DFT results

Calculations on tetragonal CaZn₂Si₂ in I4/mmm, #139 with DFT-r2SCAN yield a minimum Si–Si interatomic distance of 2.34 Å, a Zn–Si nearest-neighbor distance of 2.50 Å and a Ca–Si nearest-neighbor distance of 3.20 Å.
Calculations on orthorhombic Mg₈Ag₂Al in Imm2, #44 with DFT-r2SCAN yield a mean atomic volume of 20.6 Å3/atom.